Computed values

## TlGaSn2Se6 (P1)
an optimally tuned hybrid (PBE-based, with a spin-orbit correction) results
computed smallest vertical gap minus fundamental gap at the optimally tuned hybrid level: 0.04 eV

## Sb2As2S5I2 (C2)
an optimally tuned hybrid (PBE-based, with a spin-orbit correction) results
computed smallest vertical gap minus fundamental gap at the optimally tuned hybrid level: 0.06 eV

## rocksalt rubidium fluoride (Fm-3m)
an optimally tuned hybrid (PBE-based, with a spin-orbit correction) results
computed smallest vertical gap minus fundamental gap at the optimally tuned hybrid level: 0.14 eV

## rock-salt SrTe (Fm-3m)
an optimally tuned hybrid (PBE-based, with a spin-orbit correction) results
computed smallest vertical gap minus fundamental gap at the optimally tuned hybrid level: 0.90 eV

## ordered In0.5Al0.5O (I-42d)
an optimally tuned hybrid (PBE-based, with a spin-orbit correction) results
computed smallest vertical gap minus fundamental gap at the optimally tuned hybrid level: 0.37 eV

## dipotassium disilicate (K2Si2O5) (C2/c)
an optimally tuned hybrid (PBE-based) results
computed smallest vertical gap minus fundamental gap at the optimally tuned hybrid level: 0.00 eV
tuned percentage of short-range HF exchange: 36.9 %
spread of the Wannier function used for tuning: 2.16 Å²

## In2Ga4O9 (C2/m)
an optimally tuned hybrid (PBE-based, with a spin-orbit correction) results
computed smallest vertical gap minus fundamental gap at the optimally tuned hybrid level: 0.01 eV